Computed values

compound; symmetry; system; functional; ⟨d_NN⟩ [Å]; z_max − z_min of the slab's atomic positions [Å]; shortest interatomic distance [Å]
Sr₂ZnGeN (0 1 0); P2₁/m; 7.5 Å film; r²SCAN; 2.210; 5.671; 1.829